Simulation summary

Calculations on the oxidative addition Ni(CO)3(g) + Cl2(g) → NiCl2(CO)3(g) with ωB97X-D3(BJ) yield a Hirshfeld charge on the Ni in the first reactant of -0.04 e, a Cl-Cl distance (reacting bond in the second reactant) of 1.98 Å, a Cl-Cl Mayer bond order (reacting bond in the second reactant) of 1.10 and a Hirshfeld charge on the Cl at the reaction site in the second reactant of 0 e.